DFT results

At the MACE-MPA-0+D3(BJ) (machine-learned potential) level, BaPbHf$_2$O$_6$ (space group Cm) shows an atomic volume of 14.5 A^3/atom.

At the SevenNet-0 (machine-learned potential) level, Hf$_2$SnSe$_6$ (space group Immm) (remark: doubtful: it relaxed to a cell whose proportions differ from the given one's by over 8%) shows an atomic volume of 24.3 A^3/atom.

At the PET-OMAD-S (machine-learned potential) level, SnSi$_2$O$_6$ (space group C2) shows an atomic volume of 14.2 A^3/atom.

According to PET-OMat-S (machine-learned potential), ZrTiSi$_2$ (space group Pmn2$_1$) (-1% (010) biaxial strain) has an atomic volume of 16.2 A^3/atom.